Computed values

chalcopyrite CdSnSb2, +2.4% biaxial strain in the (100) plane
functional: r2SCAN
remark: doubtful: differences from other cells or methods may come from unequal k-meshes, smearings or other settings; without LO-TO splitting
top optical phonon: 174 cm-1

Sr2SnPbSi in Pm, -1.2% biaxial strain in the (010) plane
functional: PBEsol
remark: without LO-TO splitting
top optical phonon: 290 cm-1